We ran r2SCAN on Li on Mg's site next to interstitial H in MgO (space group Fm-3m) (charge 0) (remark: such values missed their lab check, which had only other elements; the frozen core may make Mg's shifts 10 to 20% too large) and found that its initial-state ΔE_B(Mg 2p) w.r.t. perfect crystal (avg. of 2 atoms at r = 2.7 Å from defect center, lower-valued of 2 site types at this r) is 0.20 eV, its Mg 2p BE shift vs. defect-free bulk in the initial-state approximation (single atom 2.7 Å from the defect centre, higher-valued of 2 environments at this distance) is 0.28 eV, its initial-state ΔBE(Mg 2p) vs. defect-free crystal (single atom at r = 2.8 Å from defect center) is 0.20 eV, its initial-state Mg 2p core-level binding-energy shift relative to the perfect crystal, averaged over 2 atoms 3.3 Å from the defect center is -0.06 eV, its initial-state ΔBE(Mg 2p) vs. defect-free crystal (single atom at r = 3.4 Å from defect center) is -0.07 eV and its initial-state ΔBE(Mg 2p) vs. defect-free crystal (single atom at r = 3.8 Å from defect center) is 0.32 eV.

When MgZnO2(Pmc21):W_Zn 6.25%, 1.3×10²¹ cm⁻³ (ordered alloy, periodic array of neutral dopants, at the undoped r2SCAN lattice, site symmetry 1, no spin-orbit coupling) is calculated with TASK on r2SCAN geometries (remark: not checked against measurements; another form is close in energy, and other methods may prefer it), the doping-induced valence band edge shift (aligned at the host cores) is -0.061 eV, the spectral weight retained by the valence band edge is 83 %, the W-projected weight of the valence-band edge is 0.1 % and the valence band edge spin splitting (minority minus majority) is 0.002 eV.

When the reaction HF(g) → HF(surface, split or whole) on restructured pre-fluorinated monoclinic HfO2(-111) carrying F, following adsorption of 0.8 HF molecules per nm² (periodic surface cell, 1.31 nm² in area) is calculated with RPBE//r2SCAN+rVV10 (remark: not checked against measurements; a rebuilt layer, which a real surface needn't reach), the average ΔE of reaction over the coverage range from zero to the present coverage is -0.44 eV.

We ran ωB97M-V/SMD//B3LYP-D4 on the first transition state in the aqueous cleavage of the Si-Si bond of SiF-Si at a corner of a ten-atom cage cut from silicon and capped with H, as on a (111) face (a cluster model of silicon) by water (helped by H3PO4) (3 further explicit waters, etchant at 1 mol/L, associative path; at this point: Si-O forms) and found that its Si(central)–Si(leaving) Wiberg index is 0.89, its IAO net charge q(Si) of the central atom is 0.69 e, its IAO-derived partial atomic charge on the Si being displaced is 0.14 e and its Wiberg bond index of the forming Si–O bond is 0.42.

We ran r2SCAN on B and Lu co-doped wurtzite AlN (4.17% and 4.17% of cation sites, respectively) (stress-free, single Al44B2Lu2N48 special quasirandom structure, lowest-barrier path found without constraints for polarization reversal in 48 formula units) (remark: not checked against measurements) and found that its ferroelectric switching barrier is 76.7 meV per formula unit.

When the band of the symmetric C-H stretch of CH3 bonded to Si (5 modes per cell) at the reacting site after the step O-H* + SiMe3(NMe2) → O-SiMe3* + HNMe2 on α-cristobalite SiO2(101) with 2.4 trimethylsilyl-capped oxygen atoms and 2.4 OH groups per nm² (computational cell 1.6 nm² in area) is calculated with rev-vdW-DF2 (remark: such values missed their lab check in r2SCAN+rVV10; one of several forms of this termination; the product may have lower forms), the harmonic freq. (intensity-weighted avg.) is 2939 cm⁻¹.

We ran CCSD(T)//ωB97X-D3(BJ) on gaseous FeCp(NH2) (name: amido(cyclopentadienyl)iron) (remark: not checked against measurements) and found that its VIE is 7.59 eV.

We ran HSE06 on a defect pair of an interstitial Cr atom and a Zn substitutional in Si (charge -1, spin 5/2, about C3v symmetry, nucleus: Si with 4 Si at 2.36 to 2.41 Å and 1 Cr at 2.77 Å, 2.77 Å from the atom with the most spin, mean of 3 alike) and found that its site spin magnetisation (Voronoi-cell integration) is 0.052 electrons, its net s-electron spin within the atom's projector augmented-wave sphere is -0.001 electrons, its l = 1 component of the spin population in the atom's PAW sphere is 0.004 electrons and its d-projected spin magnetization within the atom's PAW sphere is 0.005 electrons.

When the aqueous oxidation of the Si-Si bond of SiF3-Si(SiH3)(GeH3)2 (a cluster model of SiGe) by HO2⁻ (3 further explicit waters, etchant at 1 mol/L, multistep oxidation) is calculated with LC-ωPBE-D3(BJ)/SMD//B3LYP-D4 (remark: this method missed its lab check; the change with temperature is unreliable), the log10 of the per-bond transition state theory rate in s⁻¹ at 80 °C in 1 M etchant is 4.2.

When Ga on Ge's site next to S on Ge's site in diamond-cubic Ge (space group Fd-3m) (at the measured lattice, charge 0, spin 1/2, about C3v symmetry, nucleus: Ge with 4 Ge at 2.45 to 2.46 Å, 3.94 Å from the atom with the most spin, mean of 6 alike) is calculated with DD-PBE0 on HSE06 geometries (remark: the cell is far too small for this state; sensitive to the k-mesh; rough, as it's sensitive to the k-mesh; the isotropic part lacks core polarization), the isotropic component of the germanium-73 hyperfine tensor is -18.8 MHz and the b(⁷³Ge) (hyperfine tensor with A∥ = a + 2b) is -0.42 MHz.

We ran harmonic transition-state theory on r2SCAN+rVV10//rev-vdW-DF2 on the reaction Cu(acac)2* + H* → Cu(acac)* + Hacac* on Al-terminated θ-CuAl2(001) precovered with 16.4 H per nm² (1.83 nm² cell, Hacac: acetylacetone (enol), acac: acetylacetonate) (remark: the same calculation in rev-vdW-DF2 missed its lab check on clean surfaces' barriers; the surface itself rearranges; the layer rearranges into a higher form than its reference, and a lower one may exist; may include a further rebuilding of the surface; only an estimate, as no saddle converged; may be too fast, as any rise to the separated fragments isn't counted; further bonds break past the saddle) and found that its log₁₀(k_1/s⁻¹), forward step, per site with θ = 1 for each adsorbed reactant, T = 200 °C is -6.0, its log₁₀(k_1/s⁻¹), forward step, per site with θ = 1 for each adsorbed reactant, T = 300 °C is -2.5 and its log₁₀(k_1/s⁻¹), forward step, per site with θ = 1 for each adsorbed reactant, T = 400 °C is -0.1.

We ran HSE06 on substitutional Sc on the Y site in cubic Y2O3 (charge +1, spin 1/2, on the Y site with 6 O at a mean 2.28 Å, about C1 symmetry, nucleus: Sc with 6 O at 2.07 to 2.29 Å, part of the defect, 2.29 Å from the atom with the most spin) and found that its site spin magnetisation (Voronoi-cell integration) is -0.011 electrons, its net s-electron spin within the atom's projector augmented-wave sphere is -0.001 electrons, its l = 1 component of the spin population in the atom's PAW sphere is -0.002 electrons and its d-projected spin magnetization within the atom's PAW sphere is -0.009 electrons.